We ran r2SCAN with HSE06 band edges + a polaron self-interaction correction on Ti at an interstitial site in bixbyite diindium trioxide (remark: a lower state may be missing; an unsure finite-size correction) and found that its ZPL position for hole capture by a center of charge +3 is 1.74 eV, its reorganization energy for hole capture by the q = +3 defect is 0.99 eV, its mean phonon energy ħω for hole capture at q = +3 is 59 meV, its lower limit of the Huang-Rhys parameter for hole capture at q = +3 is 16.9, its classical barrier for nonradiative hole capture in charge state +3 is 0.14 eV and its emission FWHM at room temperature for hole capture in charge state +3 is 0.63 eV.